Simulation summary

crystal & case & method & remark & result \\
\hline
amorphous In2O3 & In atom (neighbours O at 2.11, 2.15, 2.21, 2.25 and 2.31 Å; H at 1.90 Å; nearest metal In at 3.18 Å; 1.9 Å from the defect) at interstitial H (charge -1; as H on metal; nearest metals In at 1.9 Å, In at 2.0 Å, In at 2.8 Å, In at 2.8 Å and In at 3.1 Å) & r²SCAN ΔSCF & not checked against measurements; a learned potential made the glass; usually not the lowest form at this charge; includes a lasting rearrangement of the glass; without the cell's charged background, about 0.2 eV higher per unit of positive charge & ΔE_B(In 3d) with respect to the pristine-film In average -0.15 eV \\
a-InGaZnO4 cooled at a rate of 270 × 10¹² K/s & In atom (neighbours O at 2.06, 2.19, 2.27, 2.38 and 2.54 Å; H at 1.75 Å; nearest metal Zn at 3.09 Å; 1.75 Å from the defect) at interstitial H (charge -1; as H on metal; nearest metals In at 1.8 Å, Zn at 2.0 Å, Zn at 2.5 Å, Ga at 3.2 Å and Zn at 3.2 Å) & r²SCAN ΔSCF & not checked against measurements; a learned potential made the glass; usually not the lowest form at this charge; includes a lasting rearrangement of the glass; without the cell's charged background, about 0.2 eV higher per unit of positive charge & ΔE_B(In 3d) with respect to the pristine-film In average -0.04 eV \\
amorphous In-Ga-Zn oxide (In:Ga:Zn = 10:1:1) & In atom (neighbours O at 2.00, 2.10, 2.12 and 2.21 Å; H at 1.96 Å; nearest metal In at 3.05 Å; 1.96 Å from the defect) at an O vacancy holding one H (charge +1; as H on metal; the missing O was bonded to 4 In; nearest metals In at 2.2 Å, In at 2.2 Å, In at 2.3 Å, In at 2.3 Å and In at 3.4 Å) & LAK ΔSCF on r²SCAN geometries & not checked against measurements; a learned potential made the glass; without the cell's charged background, about 0.2 eV higher per unit of positive charge & ΔE_B(In 3d) with respect to the pristine-film In average 0.23 eV \\
amorphous indium gallium zinc oxide with an atomic ratio of In:Ga:Zn = 1:1:4 & In atom (neighbours O at 1.97, 2.11, 2.12, 2.23 and 2.26 Å; nearest metal Zn at 3.07 Å), quenched, defect-free, sample ID 1 & HSE06 ΔSCF on r²SCAN geometries & not checked against measurements; a learned potential made the glass & ΔE_B(In 3d) with respect to the pristine-film In average -0.32 eV \\
amorphous indium gallium zinc oxide with an atomic ratio of In:Ga:Zn = 5:1:3 & In atom (neighbours O at 2.05, 2.12 and 2.16 Å; H at 1.71 and 2.39 Å; nearest metal Zn at 2.99 Å; 1.71 Å from the defect) at an O vacancy holding two H (charge 0; as two H on metals; the missing O was bonded to 3 In and 1 Ga; nearest metals Ga at 1.9 Å, In at 2.3 Å, In at 2.3 Å, In at 2.4 Å and In at 3.5 Å) & r²SCAN ΔSCF & not checked against measurements; a learned potential made the glass & ΔE_B(In 3d) with respect to the pristine-film In average 0.26 eV \\
amorphous indium gallium zinc oxide with an atomic ratio of In:Ga:Zn = 2:1:2 & nearest metal to an H on metal at interstitial H (charge -1) & HSE06 ΔSCF on r²SCAN geometries & not checked against measurements; a learned potential made the glass; without the cell's charged background, about 0.2 eV higher per unit of positive charge; some sites aren't minima in HSE06; some sites include a lasting rearrangement of the glass; most sites probably have a lower form & In 3d core-level shift (CLS) averaged over 4 In sites and referenced to the mean In binding energy in the defect-free film -0.16 eV; minimum In 3d core-level binding-energy shift over 4 In sites (relative to the In mean in the defect-free film) -0.48 eV; ΔBE(In 3d) relative to the In mean in the defect-free film (max of 4 In sites) 0.16 eV \\
amorphous In-Zn oxide (In:Zn = 1:5) & In atom (with a share of the trapped electrons; neighbours O at 2.08, 2.13 and 2.18 Å; nearest metal In at 2.98 Å; 1.76 Å from the defect) at an O vacancy (charge 0; the missing O was bonded to 3 In; nearest metals In at 1.8 Å, In at 1.9 Å, In at 2.3 Å, Zn at 3.1 Å and Zn at 3.2 Å) & LAK ΔSCF on r²SCAN geometries & not checked against measurements; a learned potential made the glass & ΔE_B(In 3d) with respect to the pristine-film In average -0.09 eV \\
amorphous indium gallium zinc oxide with an atomic ratio of In:Ga:Zn = 4:2:3 & In atom (with a share of the trapped electrons; neighbours O at 2.12, 2.23 and 2.30 Å; nearest metal In at 2.99 Å; 3.58 Å from the defect) at an O vacancy holding one H (charge -1; as H on metal; the missing O was bonded to 1 In, 1 Ga and 2 Zn; nearest metals Ga at 1.7 Å, Zn at 2.1 Å, In at 2.5 Å, Zn at 2.9 Å and Zn at 3.5 Å) & HSE06 ΔSCF on r²SCAN geometries & not checked against measurements; a learned potential made the glass; it may ionize in a larger cell; metals trap two of the electrons, and in HSE06 such forms are almost never as stable as charge +1; without the cell's charged background, about 0.2 eV higher per unit of positive charge & ΔE_B(In 3d) with respect to the pristine-film In average -0.30 eV \\
amorphous indium gallium zinc oxide with an atomic ratio of In:Ga:Zn = 3:1:2 & In atom (with a share of the trapped electrons; neighbours O at 2.05, 2.10 and 2.23 Å; nearest metal In at 2.82 Å; 4.08 Å from the defect) at an O vacancy holding one H (charge -1; as H on metal; the missing O was bonded to 3 In and 1 Zn; nearest metals Zn at 1.7 Å, In at 2.1 Å, In at 2.4 Å, In at 2.5 Å and In at 3.5 Å) & r²SCAN ΔSCF & not checked against measurements; a learned potential made the glass; it may ionize in a larger cell; metals trap two of the electrons, and in HSE06 such forms are almost never as stable as charge +1; without the cell's charged background, about 0.2 eV higher per unit of positive charge & ΔE_B(In 3d) with respect to the pristine-film In average -0.56 eV \\
non-crystalline In-Ga oxide of metal composition In:Ga = 1:2 & In atom (with a share of the trapped electrons; neighbours O at 2.13, 2.24 and 2.28 Å; nearest metal In at 2.94 Å; 1.91 Å from the defect) at an O vacancy (charge 0; the missing O was bonded to 4 In; nearest metals In at 1.9 Å, In at 2.1 Å, In at 2.2 Å, Ga at 3.3 Å and In at 3.6 Å) & r²SCAN ΔSCF & not checked against measurements; a learned potential made the glass & ΔE_B(In 3d) with respect to the pristine-film In average 0.01 eV \\
Al2O3-covered, cation-terminated In0.5Ga0.5As(001) & In atom (bonded to 3 As at 2.57 to 2.58 Å; 3.1 Å from the defect's centre; 3.7 Å into the In0.5Ga0.5As from the interface) at an As vacancy (charge +1; 1.9 Å into the In0.5Ga0.5As from the interface) in a stack & PBEsol ΔSCF on HSE06 geometries & atoms' shifts narrowly missed their lab check; one small model of the interface; the alloy is an ordered stand-in; not converged with the cell's size & In 3d binding energy shift with respect to the same atom without the defect 0.44 eV; contribution of initial-state effects to the indium 3d XPS shift compared with the same atom without the defect 0.49 eV \\
amorphous In-Ga oxide (In:Ga = 3:1) & In atom (neighbours O at 2.12, 2.15, 2.15, 2.27 and 2.38 Å; H at 1.80 Å; nearest metal In at 3.30 Å; 1.8 Å from the defect) at interstitial H (charge -1; as H on metal; nearest metals In at 1.8 Å, In at 1.9 Å, Ga at 2.8 Å, Ga at 3.2 Å and In at 3.5 Å) & LAK ΔSCF on r²SCAN geometries & not checked against measurements; a learned potential made the glass; usually not the lowest form at this charge; without the cell's charged background, about 0.2 eV higher per unit of positive charge & ΔE_B(In 3d) with respect to the pristine-film In average -0.24 eV \\
amorphous indium gallium zinc oxide with an atomic ratio of In:Ga:Zn = 5:1:6 & In atom (with a share of the trapped electrons; neighbours O at 2.08, 2.24 and 2.26 Å; nearest metal In at 2.93 Å; 1.35 Å from the defect) at an O vacancy (charge 0; the missing O was bonded to 3 In; nearest metals In at 1.3 Å, In at 2.2 Å, In at 3.0 Å, Zn at 3.3 Å and In at 3.3 Å) & r²SCAN ΔSCF & not checked against measurements; a learned potential made the glass; includes a lasting rearrangement of the glass & ΔE_B(In 3d) with respect to the pristine-film In average -0.34 eV \\
amorphous indium gallium zinc oxide with an atomic ratio of In:Ga:Zn = 2:2:1 & In atom (neighbours O at 2.15, 2.18, 2.18, 2.18 and 2.31 Å; H at 1.89 Å; nearest metal Ga at 3.02 Å; 1.89 Å from the defect) at interstitial H (charge -1; as H on metal; nearest metals In at 1.9 Å, In at 1.9 Å, Zn at 3.0 Å, Ga at 3.3 Å and In at 3.4 Å) & HSE06 ΔSCF on r²SCAN geometries & not checked against measurements; a learned potential made the glass; usually not the lowest form at this charge; without the cell's charged background, about 0.2 eV higher per unit of positive charge & ΔE_B(In 3d) with respect to the pristine-film In average -0.07 eV \\